First-principles data

We ran r2SCAN+rVV10 on atomic O adsorbed on graphite(0001) (coverage 0.77 per nm²) and found that its shortest bond from adsorbate O to surface C is 1.45 Å.